r²SCAN predicts that α-beryllium hydride in #72 (absolute temperature 300 K) has a phonon frequency at 50% of cumulative κ_lat (grain size 100 nm) of 167 cm-1 and a phonon frequency at 90% of cumulative κ_lat (grain size 100 nm) of 351 cm-1. r2SCAN+U predicts that MnIn(BO3)2 in #2 (absolute temperature 300 K) has a phonon frequency at 50% of cumulative κ_lat (grain size 100 nm) of 110 cm-1 and a phonon frequency at 90% of cumulative κ_lat (grain size 100 nm) of 277 cm-1. r²SCAN gives GdY7O12 in #24 (absolute temperature 300 K) a phonon frequency at 50% of cumulative κ_lat (grain size 100 nm) of 72 cm-1 and a phonon frequency at 90% of cumulative κ_lat (grain size 100 nm) of 178 cm-1. r²SCAN predicts that ScGaS3 in Pnma (at 300 K) has a phonon frequency at 50% of cumulative κ_lat (grain size 100 nm) of 66 cm-1 and a phonon frequency at 90% of cumulative κ_lat (grain size 100 nm) of 148 cm-1. r²SCAN gives YIn(BO3)2 in #148 (absolute temperature 600 K) a phonon frequency at 50% of cumulative κ_lat (grain size 100 nm) of 96 cm-1 and a phonon frequency at 90% of cumulative κ_lat (grain size 100 nm) of 207 cm-1. r²SCAN predicts that magnesium indium sulfide in #227 (absolute temperature 600 K) has a phonon frequency at 50% of cumulative κ_lat (grain size 100 nm) of 50 cm-1 and a phonon frequency at 90% of cumulative κ_lat (grain size 100 nm) of 157 cm-1. r2SCAN+rVV10 predicts that Sr2AuAs in #225 (absolute temperature 300 K) has a phonon frequency at 50% of cumulative κ_lat (grain size 100 nm) of 92 cm-1 and a phonon frequency at 90% of cumulative κ_lat (grain size 100 nm) of 132 cm-1. r2SCAN+rVV10 gives Sr2CaTe3 in #71 (absolute temperature 600 K) a phonon frequency at 50% of cumulative κ_lat (grain size 100 nm) of 60 cm-1 and a phonon frequency at 90% of cumulative κ_lat (grain size 100 nm) of 95 cm-1.